DFT results

Crystal & Space group & System & Functional & Remark & Lattice thermal conductivity at 200 K [W/(m K)] & Lattice thermal conductivity at 400 K [W/(m K)] & Lattice thermal conductivity at 600 K [W/(m K)] \\
\hline
4H-SiC & P6$_3$mc & Au incorporated on the Si sublattice, 4H polytype, hexagonal (h) Si site, neutral, 3 unpaired electrons, 1e20 defects/cm³, averaged over directions & PBEsol (partly with r2SCAN force constants) + T-matrix and Boltzmann transport & the same calculation in r2SCAN missed its lab check; leaves out scattering by the defect's spin or reorientation; from a small supercell, whose images affect the defect strongly & 168 & 107 & 80.3 \\